DFT results

DFT-LDA gives cubic indium gallium antimonide InGaSb2 (F-43m) an energy relative to the P-4m2 order of 6.573 meV/atom.
WC gives orthorhombic Ga2PAs (Ima2) (remark: doubtful: it includes the strain energy of another functional's geometry) an energy relative to the P-4m2 order of 0.753 meV/atom.
GFN1-xTB (tight binding) predicts that InAlP2 (F-43m) has an energy relative to the P-4m2 order of 0.334 meV/atom.
HSE03 predicts that tetragonal indium aluminum phosphide In3AlP4 (I-42m) (remark: doubtful: it includes the strain energy of another functional's geometry) has an energy relative to the P-4m2 order of -6.956 meV/atom.
WC predicts that SnGe3 (P-4m2) (Pmm2 order) (remark: doubtful: it includes the strain energy of another functional's geometry) has an energy relative to the P-4m2 order of -0.033 meV/atom.
DFT-LDA gives orthorhombic aluminum gallium arsenide AlGaAs2 (Ima2) (remark: doubtful: it includes the strain energy of another functional's geometry) an energy relative to the P-4m2 order of -0.619 meV/atom.
SevenNet-l3i5 (machine-learned potential) predicts that Hf3ZrO8 (I-42m) has an energy relative to the P-4m2 order of -1.063 meV/atom.
r2SCAN meta-GGA gives CdZnS2 (F-43m) an energy relative to the P-4m2 order of 17.72 meV/atom.